MgPdGa (space group Pnma), (010) surface plane, film thickness 6.3 Å
functional: DFT (r2SCAN)
average nearest-neighbor distance: 2.585 angstrom
z_max − z_min of the slab's atomic positions: 4.257 angstrom
shortest nearest-neighbor distance: 2.515 angstrom

Zr4AuAg (space group P4/mmm), (110) surface, 4.6 Å film
functional: DFT (r2SCAN)
average nearest-neighbor distance: 2.844 angstrom
z_max − z_min of the slab's atomic positions: 2.700 angstrom
shortest nearest-neighbor distance: 2.833 angstrom

CaVO3, (100) surface slab, thickness of about 8 Å, with substitution of the outermost O by S
functional: DFT (PBEsol)
average nearest-neighbor distance: 1.979 angstrom
vertical distance between the top and bottom atoms: 8.638 angstrom
separation between a replacement atom and the closest atom in the rest of the thin film: 2.172 angstrom

La3ScO6 (space group Amm2), (010) surface plane, film thickness 18.7 Å
functional: hybrid DFT (HSE06)
average nearest-neighbor distance: 2.168 angstrom
z_max − z_min of the slab's atomic positions: 17.80 angstrom
shortest nearest-neighbor distance: 1.868 angstrom

LaPtRhGe2 (space group P4/nmm), (100) surface, 6.4 Å film
functional: DFT (r2SCAN)
average nearest-neighbor distance: 2.599 angstrom
z_max − z_min of the slab's atomic positions: 4.790 angstrom
shortest nearest-neighbor distance: 2.394 angstrom

ordered Rb0.6Li0.4I (space group Immm), (010) surface plane, film thickness 9.1 Å
functional: hybrid DFT (HSE06)
average nearest-neighbor distance: 3.177 angstrom
z_max − z_min of the slab's atomic positions: 6.736 angstrom
shortest nearest-neighbor distance: 2.731 angstrom

Zr3Cu4Al2 (space group C2/m), (100) surface plane, film thickness 8.7 Å
functional: DFT (r2SCAN)
average nearest-neighbor distance: 2.531 angstrom
z_max − z_min of the slab's atomic positions: 6.939 angstrom
shortest nearest-neighbor distance: 2.437 angstrom

Y4SnC2Bi (space group P-6m2), (11-20) surface, 3.6 Å film
functional: DFT (r2SCAN)
average nearest-neighbor distance: 2.487 angstrom
z_max − z_min of the slab's atomic positions: 1.792 angstrom
shortest nearest-neighbor distance: 2.263 angstrom

Ta2NbWRu2 (space group Cmmm), (100) surface plane, film thickness 6.7 Å
functional: DFT (r2SCAN)
average nearest-neighbor distance: 2.687 angstrom
z_max − z_min of the slab's atomic positions: 4.489 angstrom
shortest nearest-neighbor distance: 2.597 angstrom

TiCoSi (space group P21/m), (010) surface plane, film thickness 3.6 Å
functional: DFT (PBEsol)
average nearest-neighbor distance: 2.275 angstrom
z_max − z_min of the slab's atomic positions: 2.636 angstrom
shortest nearest-neighbor distance: 2.193 angstrom

Ta4SiSe8 (space group F-43m), (001) surface, 15.5 Å film
functional: DFT (r2SCAN)
average nearest-neighbor distance: 2.446 angstrom
z_max − z_min of the slab's atomic positions: 13.53 angstrom
shortest nearest-neighbor distance: 2.363 angstrom

ordered Ta0.5Nb0.5Mo (space group P4/mmm), (110) surface plane, film thickness 9.0 Å
functional: DFT (r2SCAN)
average nearest-neighbor distance: 2.723 angstrom
z_max − z_min of the slab's atomic positions: 6.734 angstrom
shortest nearest-neighbor distance: 2.698 angstrom

ScHf3C2S2 (space group P3m1), (11-20) surface plane, film thickness 8.4 Å
functional: DFT (r2SCAN)
average nearest-neighbor distance: 2.292 angstrom
z_max − z_min of the slab's atomic positions: 7.293 angstrom
shortest nearest-neighbor distance: 2.143 angstrom

HfCu2 (space group P6/mmm), (11-20) surface, 12.7 Å film
functional: DFT (r2SCAN)
average nearest-neighbor distance: 2.553 angstrom
z_max − z_min of the slab's atomic positions: 10.58 angstrom
shortest nearest-neighbor distance: 2.417 angstrom

Mg4Ga2N (space group I41/amd), (110) surface, 7.5 Å film
functional: DFT (r2SCAN)
average nearest-neighbor distance: 2.213 angstrom
z_max − z_min of the slab's atomic positions: 6.357 angstrom
shortest nearest-neighbor distance: 1.979 angstrom

HfZr2Ag (space group P4/mmm), (110) surface plane, film thickness 11.1 Å
functional: DFT (r2SCAN)
average nearest-neighbor distance: 2.987 angstrom
z_max − z_min of the slab's atomic positions: 8.948 angstrom
shortest nearest-neighbor distance: 2.930 angstrom